First-principles data

* tantalum trialuminide in I4/mmm, D022 structure, under a constant hydrostatic pressure of 4 GPa, in shear on (001) along [010], other stresses relaxed, stress and strain counted from the hydrostatic state: DFT-r2SCAN (remark: past the first instability in r2SCAN) shortest interatomic distance d(Ta–Al) at the highest stress for pairs that were neighbours before straining 2.63 Å, length of the longest original Ta–Al bond at the stress maximum 3.53 Å, minimum Al–Al distance at maximum stress among atoms that are neighbors in the unstrained crystal 2.61 Å, length of the longest original Al–Al bond at the stress maximum 3.38 Å